## one Ag atom on free-standing graphene with a V1 defect (single C vacancy), at the site of strongest binding
r²SCAN+rVV10 results
perpendicular distance from the mid-plane of the sheet: 1.69 Å
Ag Bader charge: 0.47 e
Hirshfeld magnetic moment of Ag: 0.15 μB
total magnetic moment: 1 μB
shortest Ag-C distance: 2.17 Å

## adsorbed H atom on CoSi2(110) with mixed Co–Si termination
r²SCAN+rVV10//rev-vdW-DF2 results
remark: the same calculation in rev-vdW-DF2 missed its lab check
formation energy relative to H2(g): -0.41 eV

## Te + Re system (two neutral atoms in free space), in the lowest electronic state located
scalar-relativistic r²SCAN results
energy spacing of the two most stable electronic configurations identified at an interatomic distance of 1.3 Å: 0.25 eV
energy spacing of the two most stable electronic configurations identified at an interatomic distance of 1.4 Å: 0.81 eV
energy spacing of the two most stable electronic configurations identified at an interatomic distance of 1.5 Å: 0.78 eV
energy spacing of the two most stable electronic configurations identified at an interatomic distance of 1.6 Å: 0.70 eV
energy spacing of the two most stable electronic configurations identified at an interatomic distance of 1.8 Å: 0.10 eV
energy spacing of the two most stable electronic configurations identified at an interatomic distance of 2 Å: 0.06 eV

## m-HfO2(-111), initially bare, θ(HCl) = 5.3 nm⁻², removal of one surface atom as H2O(g), simulation cell with a 1.31 nm² cross-section parallel to the surface
r²SCAN+rVV10 results
remark: not checked against measurements; a rebuilt layer, which a real surface needn't reach; an upper bound
minimum removal energy over the sites sampled, any ligands coming from the surface: 1.27 eV

## the aqueous equilibrium [Ca(H2PO4)(H2O)7]⁺ ⇌ [Ca(HPO4)(H2O)7] + H⁺, ligand, in any protonation state: phosphate
ωB97M-V/SMD//B3LYP-D4 with 12 explicit outer waters results
remark: this method missed its lab check; the method's mean absolute error on like measurements is 1.6 log units
pK_a at 25 °C: 0.6
standard Gibbs energy of reaction (ΔrG°) at 25 °C: 3.5 kJ mol⁻¹

## Si guest atoms at the symmetric (10-13)[1-210] tilt boundary of hcp Ru, taking the place of ruthenium atoms, 1.5 solute atoms per square nanometre
PBEsol + Landauer transport results
remark: the same calculation in r2SCAN missed its lab check on pure metals' clean boundaries; may not be converged
increase in resistance-area product over the clean boundary: 0.086 fΩ m²
resistance–area product (RA): 0.406 fΩ m²
mean electron reflection probability: 41.6 %
conductance per area from the Landauer formula: 1.024 ×10¹⁵ S/m²

## amorphous InGaZnO4 (cooled at 3 K/ps), In atom (neighbours O at 2.04, 2.11, 2.20 and 2.27 Å; nearest metal In at 3.09 Å; 2.08 Å from the defect) with the most spin in its sphere at an O vacancy (charge +1; the missing O was bonded to 3 In; nearest metals In at 2.1 Å, In at 2.2 Å, In at 2.3 Å, Zn at 2.9 Å and Ga at 3.4 Å)
HSE06 on r²SCAN geometries results
remark: a learned potential made the glass; this form is never the stable one in HSE06
s-projected atomic spin population (PAW sphere): 0.097 electrons
atomic p spin population (PAW sphere): 0.046 electrons
nd↑ − nd↓ in the atom's PAW sphere: 0.008 electrons

## a-Ga2O3, reaction Ga-O + H2O → Ga-OH + H-O of one molecule with one Ga-O bond, a single typical 1.84 Å bond between the attacked Ga (bound to 5 O) and the leaving O (bound to 3 Ga, angles to the bond 99° and 129°)
transition-state theory on r²SCAN+rVV10 results
remark: not checked against measurements; a learned potential made the glass; other bonds change too; the search is unsure in glasses with a metal; includes the molecule's move from another atom, where it may react more easily; the attacked bond doesn't fully break; no tunnelling or back reaction
base-10 logarithm of the unimolecular rate constant in s⁻¹ for reaction of the pre-reactive complex at 400 °C: 0.0
base-10 logarithm of the unimolecular rate constant in s⁻¹ for reaction of the pre-reactive complex at 900 °C: 5.7

## HN(CH3)2 adsorbed on Cu(111)
rev-vdW-DF2 results
remark: this method missed its lab check on binding energies
ΔG of adsorption at 200 °C and a pressure of 10 Pa, harmonic adsorbate model: 0.40 eV
ΔG of adsorption at 300 °C and a pressure of 10 Pa, harmonic adsorbate model: 0.65 eV
ΔG of adsorption at 400 °C and a pressure of 10 Pa, harmonic adsorbate model: 0.89 eV

## M-phase (P21/c) ZrO2 (-111) film with 6 layers of metal ions and vacuum on both sides, bare, doped with 2 N for O and 1 O vacancy per 44 Å² cell, dopants in the middle layers
r²SCAN+rVV10 results
remark: not checked against measurements; the k-mesh can miss a band edge
IP (surface with the higher vacuum level): 6.87 eV
lower of the two faces' vacuum levels minus the valence band edge energy: 6.64 eV
electron affinity referenced to the higher of the slab's two vacuum levels: 3.74 eV
EA (lower-vacuum-level face): 3.50 eV
computed Eg (counting any surface states): 3.1 eV

## clean silicon (001) 2×1 surface with SB steps of the rebonded type, reaction SiH3CH3(g) → SiH2CH3* + H* (dissociative adsorption) at two neighbouring rebonded atoms at a step's foot (bare Si and bare Si), cell cross-section 4.73 nm² parallel to the surface
r²SCAN+rVV10 results
remark: a structure isn't fully relaxed; the steps were kept buckled, though a level form with spins is lower in some methods
product-state bond length of the newly formed Si–Si bond: 2.35 Å
length of the newly formed H-Si bond in the product: 1.49 Å

## methylated amorphous SiO2 (a model of SiOCH), with 2.8 Si-CH3 and 1.4 OH per nm², reaction EtSH → SEt* + H* (by S-H scission, opening one of the surface's Si-O bonds; EtSH = ethanethiol), 1.45 nm² cell, gas at 10 Pa
transition-state theory on rev-vdW-DF2//r²SCAN+rVV10 results
remark: this method missed its lab check on sticking probabilities; one patch of a glass that a learned potential made; the slab may have a lower form
Arrhenius Ea of the reaction from the adsorbed state at 250 °C: 1.46 eV
log10 of the rate constant from the adsorbed state in s⁻¹ at 250 °C: -3.0
log10 kr (reverse reaction, kr in s⁻¹) at 250 °C: 3.6
log10 of the forward turnover frequency in s⁻¹ at 250 °C, neglecting the reverse reaction: -9.8